First-principles data

Task: estimate the r2SCAN on r2SCAN+rVV10 geometries result for a free-standing (101) film of 6 cation layers cut from tetragonal (P42/nmc) HfO2 (indexed on a 3.6 × 3.6 × 5.2 Å cell, with 2 H2O taken up on each face, doped with 2 Gd for Hf and 1 O vacancy per 45 Å² cell, dopants in the middle layers) (remark: not checked against measurements; the doped film is only metastable).
Answer: ΔE_sol (host + bixbyite Gd2O3 → doped host + monoclinic HfO2) -0.429 eV per Gd